The reaction Al* + F* + Al(CH3)3(g) → Al(CH3)* + AlF(CH3)2(g) at a top Al atom (originally bonded to 5 F) on a-AlF3 (1.39 nm² surface cell) was studied in HSE06-D3(BJ)//r2SCAN+rVV10 (remark: not checked against measurements; one site of one small amorphous model), where its reaction energy for uptake of the ligand equals -0.24 eV.